First-principles data

According to r2SCAN on a learned potential's paths, Ag migration by the vacancy mechanism in AgCu2PS4 (Pmn21) (charge: 1, path: the easiest that leads in all three directions) has a 3D migration barrier via the mobile ion's own sites only of 1.45 eV.